{"compound": "N3 Y2 Zr1", "space_group": "P-3m1", "method": "DFT-r2SCAN", "ΔH_f [eV per atom]": -2.0}
{"compound": "Au3 Li2 Y3", "space_group": "P6_3/mcm", "method": "DFT-r2SCAN", "ΔH_f [eV per atom]": -0.7}
{"compound": "Rh1 Te1", "space_group": "P2_1/c", "system": "spin polarization neglected", "method": "r2SCAN+rVV10", "ΔH_f [eV per atom]": -0.4}
{"compound": "NbMnFe2Sn8", "space_group": "P422", "method": "r2SCAN+rVV10", "ΔH_f [eV per atom]": 0.0}
{"compound": "CdSe2O5", "space_group": "P21/c", "experiment": "CdSe2O5 (phase not stated): formation enthalpy = -828 kJ/mol (298 K)", "method": "r2SCAN+rVV10", "ΔH_f [eV per atom]": -1.0}
{"compound": "Hf2 In2 N3 Ta2", "space_group": "P-3m1", "method": "DFT-r2SCAN", "ΔH_f [eV per atom]": -1.1}
{"compound": "Fe3 Mn2", "space_group": "C2/c", "method": "DFT-r2SCAN", "ΔH_f [eV per atom]": 0.2}
{"compound": "C9 La4", "space_group": "I-43d", "method": "DFT-r2SCAN", "ΔH_f [eV per atom]": -0.3}